First-principles data

Calculations on tetragonal Sn2STe [P4/mmm, No. 123] with CHGNet 0.3.0 (machine-learned potential) yield a volume per atom of 28.6 Å^3/atom.